We ran r2SCAN on ordered ZrSnS₂.₅Se₁.₅ (P3m1) and found that its calculated E_g (direct) is 1.558 eV.
When Be₂Zn₃S₅ (R3m) (constrained to the Be₂Zn₃Se₅ lattice) is calculated with HSE06, the calculated E_g (direct) is 3.267 eV.